Crystal, Space group, Case, Functional, Remark, Result
α-Al2O3, -, "aluminum-site iron (Fe_Al), defect charge +2, electron spin 3/2, point symmetry ~C3", HSE06, -, total spin population on the Al atoms 0.03 electrons; total spin population on the Fe atoms 2.84 electrons; total spin population on the O atoms 0.13 electrons
SiC, "P63mc, No. 186", "one Te atom replacing one Si atom at the (0001)-plane stacking fault SF(4,1), 4H host, Zhdanov sequence running toward the Si-terminated surface, 0 charge state, energy zero at its bulk hexagonal site", HSE06 on r²SCAN geometries (VASP), not checked against measurements, site energy at 0.3 Å from the fault center toward the cation face (cubic stacking) -0.256 eV; site energy at 2.2 Å from the fault center toward the anion face (cubic stacking) -0.293 eV
"initially bare wurtzite ZnO(10-10), after adsorbing 1.5 HBr per nm²", -, 1.34 nm² cell, HSE06//r²SCAN+rVV10, -, "energy of the slab's highest occupied electronic state, with the vacuum level at zero -6.96 eV; LUMO level of the slab relative to vacuum -4.38 eV"
Ge–O bond cleavage in GeF3-OGe(OH)3 (a cluster model of GeO2) by HCl in aqueous solution, -, "with 3 extra water molecules treated explicitly, 1 mol L⁻¹ preassembled etchant, via an associative pathway", PBE0-D3(BJ)/SMD//B3LYP-D4, this method missed its lab check, "reactant-complex free energy at 25 °C, referenced to the free reactants 6.1 kJ/mol; Gibbs energy change from the separated reactants to the first intermediate (adduct) at 25 °C -9.7 kJ/mol; ΔG‡(TS2) with respect to the separated reactants for Ge–Cl bond formation at 25 °C 4.6 kJ/mol; ΔG(separated reactants → adduct Int2) at 25 °C -25.3 kJ/mol; Gibbs energy ΔG at 25 °C of the third intermediate (an adduct) referenced to infinitely separated reactants -30.8 kJ/mol; Gibbs free energy of the fourth transition state (H transfer) relative to the separated reactants at 25 °C -20.0 kJ/mol"